hafnium(IV) oxide [Pca2₁], F–Sc defect pair (F_O–Sc_Hf), charge -1, spin 1/2, on the O site with 3 Hf at a mean 2.10 Å, about C1 symmetry, nucleus: Sc with 6 O at 2.11 to 2.36 Å and 1 F at 2.14 Å, part of the defect, 3.89 Å from the atom with the most spin by DD-PBE0 on HSE06 geometries (remark: transition-metal guests' couplings missed their lab check; this charge is never the stable one; the electron may be partly the host's own) → scandium-45 isotropic hyperfine constant -2.43 MHz, anisotropic hyperfine constant b of ⁴⁵Sc (A∥ = a + 2b) -0.65 MHz